Simulation summary

Crystal & Theory & Remark & Point-defect segregation energy from bulk IrAl (negative if exothermic) [eV] \\
\hline
diffusion of the pair of substitutional Zn and a vacancy on Al sites along the Σ3 (112)[1-10] symmetric tilt grain boundary in CsCl-type IrAl & RPBE & not checked against measurements & 0.35 \\